ωB97M-V//r2SCAN+rVV10 predicts that the etch step (*Ge)2(*SiH)SiH + HCl(g) → (*Ge)2SiHCl + *SiH2 (HCl breaking the Si-Si dimer bond; Ge in place of two of the site's Si neighbours) on Si(100)-(2×1) surface with every surface dimer terminated by one H per atom (1.18 nm² cell) (remark: not checked against measurements) has an adsorption energy before reaction (negative if bound) of -0.16 eV and a reaction energy (from the separated reactants to the product) of -1.05 eV. r2SCAN+rVV10 predicts that the etch step (*N)HfF3 + H2O(g) → *NH + HfF3(OH)(g) (H2O breaking the last Hf-N back bond; once the site has reacted with 2 HF; Hf in place of the reacting Si atom; the site also has a dative bond to *NH2) on β-Si3N4(0001) with 6.0 NH2 and 6.0 NH per nm² (1.50 nm² cell) (remark: not checked against measurements) has an adsorption energy before reaction (negative if bound) of -0.57 eV, a reaction energy (from the separated reactants to the separated products) of 1.03 eV, a reaction energy (from the separated reactants to the adsorbed products, before desorption) of -0.95 eV and a desorption energy of the gaseous product of 1.98 eV. r2SCAN+rVV10 gives the etch step (*O)3Si(CH3) + H2O(g) → (*O)2Si(CH3)(OH) + *OH (H2O breaking the Si-O back bond) on α-cristobalite SiO2(101) with 4.9 single silanols per nm² (1.63 nm² cell) (remark: not checked against measurements) an adsorption energy before reaction (negative if bound) of -0.61 eV, a reaction energy (from the separated reactants to the product) of -0.11 eV and a reaction energy (from the separated reactants to the product, at the best site found) of -0.19 eV. rev-vdW-DF2//r2SCAN+rVV10 gives the reaction AlCl3(g) → AlCl2* + Cl* (dissociative adsorption; AlCl2 goes to the N atom and Cl to the Ga atom) at two bonded surface atoms (bare Ga and bare N) on bare GaN (11-20) surface (1.14 nm² cell) (remark: not checked against measurements) an adsorption energy before reaction (negative if bound) of -3.11 eV and a reaction energy (from the separated reactants to the product) of -1.75 eV. rev-vdW-DF2//r2SCAN+rVV10 predicts that the reaction HfCl4 → HfCl3* + Cl* (dissociative adsorption) on adsorbate-free Cu(111) (0.88 nm² cell) (remark: not checked against measurements) has an adsorption energy before reaction (negative if bound) of -0.72 eV, a reaction energy (from the separated reactants to the product) of -0.68 eV and a reaction energy (from the separated reactants to the product, at the best site found) of -0.73 eV. HSE06-D3(BJ)//r2SCAN+rVV10 predicts that the etch step (*Ge)2GeCl2 + HCl(g) → (*Ge)GeCl3 + *GeH (HCl breaking the Ge-Ge back bond; once the site has reacted with 1 HCl) on Ge(100)-(2×1) surface with every surface dimer terminated by one Cl per atom (1.28 nm² cell) (remark: not checked against measurements; includes the strain of a crowded layer) has an adsorption energy before reaction (negative if bound) of -0.20 eV and a reaction energy (from the separated reactants to the product) of -0.07 eV. r2SCAN+rVV10 gives the reaction AsH2C(CH3)3(g) → AsHC(CH3)3* + H* (dissociative adsorption) at the two atoms of one dimer (bare Ge and bare Ge) on clean Si(001)-(2×1) (2.36 nm² cell) (remark: not checked against measurements) an adsorption energy before reaction (negative if bound) of -1.42 eV and a reaction energy (from the separated reactants to the product) of -1.97 eV. rev-vdW-DF2//r2SCAN+rVV10 predicts that the reaction O-H* + Hf(NMe2)4 → O-Hf(NMe2)3* + HNMe2 (first ligand exchange) on amorphous InGaZnO4 with 6.9 OH/nm² (1.16 nm² cell) (remark: not checked against measurements; a more strongly bound state lies off this path; one patch of a glass that a learned potential made) has an adsorption energy before reaction (negative if bound) of -1.51 eV. HSE06-D3(BJ)//r2SCAN+rVV10 predicts that the reaction O-H* + Sn(NMe2)4 → O-Sn(NMe2)3* + HNMe2 (first ligand exchange) on hydroxylated m-HfO2(-111), OH_t = 2.3 nm⁻² and OH_br = 2.3 nm⁻² (t = terminal, br = bridging) (1.31 nm² cell) (remark: not checked against measurements) has an adsorption energy before reaction (negative if bound) of -2.35 eV, a reaction energy (from the separated reactants to the separated products) of -2.53 eV, a reaction energy (from the separated reactants to the separated products, at the best site found) of -3.13 eV, a reaction energy (from the separated reactants to the adsorbed products, before desorption) of -3.18 eV and a desorption energy of the gaseous product of 0.65 eV. rev-vdW-DF2//r2SCAN+rVV10 gives the ligand transfer O* + SOCl2 → O-SOCl* + Cl*, which hands Cl to a top Mo atom (originally bonded to 6 O) on bare α-MoO3(010) (1.29 nm² cell) (remark: not checked against measurements; the slab may be too thin) an adsorption energy before reaction (negative if bound) of -0.21 eV and a reaction energy (from the separated reactants to the product) of 1.30 eV. HSE06-D3(BJ)//r2SCAN+rVV10 gives the reaction OH* + EtSH → SEt* + H2O (surface group's replacement) on hydroxyl-terminated β-Ga2O3(010), 5.8 terminal OH and 5.8 bridging OH per nm² (1.37 nm² cell) (remark: not checked against measurements) an adsorption energy before reaction (negative if bound) of -0.75 eV, a reaction energy (from the separated reactants to the separated products) of -0.34 eV, a reaction energy (from the separated reactants to the separated products, at the best site found) of -0.44 eV, a reaction energy (from the separated reactants to the adsorbed products, before desorption) of -0.84 eV and a desorption energy of the gaseous product of 0.50 eV. RPBE//r2SCAN+rVV10 gives the reaction SiH4(g) + H* → SiH3* + H2(g) (exchange with a surface group; the molecule's Si atom gives one of its own H atoms to the leaving group, and takes the surface's) at a surface C atom on hydrogen-covered (000-1) surface of 4H-SiC (0.98 nm² cell) (remark: not checked against measurements) an adsorption energy before reaction (negative if bound) of 0.08 eV, a reaction energy (from the separated reactants to the separated products) of 0.27 eV, a reaction energy (from the separated reactants to the adsorbed products, before desorption) of 0.29 eV and a desorption energy of the gaseous product of -0.01 eV. HSE06-D3(BJ)//r2SCAN+rVV10 predicts that the reaction In(CH3)3(g) + NH2* → NH(In(CH3)2)* + CH4(g) (exchange with a surface group; the two bonds swap partners) at a surface Al atom on otherwise clean AlN(10-10) (a neighbouring N bears H, 1.23 nm² cell) (remark: not checked against measurements; the reference surface relaxed to a lower form; the surface rearranged as it relaxed) has an adsorption energy before reaction (negative if bound) of -2.63 eV. HSE06-D3(BJ)//r2SCAN+rVV10 predicts that the etch step CH3F(g) → CH3 (on 1 O) + F (on 1 Al) (CH3F breaking its C-F bond) on bare α-Al2O3(0001) (1.37 nm² cell) (remark: not checked against measurements) has an adsorption energy before reaction (negative if bound) of -0.99 eV and a reaction energy (from the separated reactants to the product) of -1.88 eV.